Computed values

r²SCAN+D3(BJ) gives ZnGa2SnO6 in P-3m1 a volume of 11.6 Å³ per atom.